Q: What does r2SCAN+U give for Ba2GdNpO6 in Fm-3m, no. 225?
A: The Gd-projected spin moment magnitude from a calculation with spin-orbit coupling is 6.79 μB, the Np-projected spin moment magnitude from a calculation with spin-orbit coupling is 1.70 μB and the net spin magnetic moment including spin–orbit interaction is 8.86 μB per formula unit.

Q: What does r2SCAN+rVV10 give for RbPu2S6 in Immm, no. 71?
A: The Pu-projected spin moment magnitude from a calculation with spin-orbit coupling is 4.19 μB and the net spin magnetic moment including spin–orbit interaction is 8.68 μB per formula unit.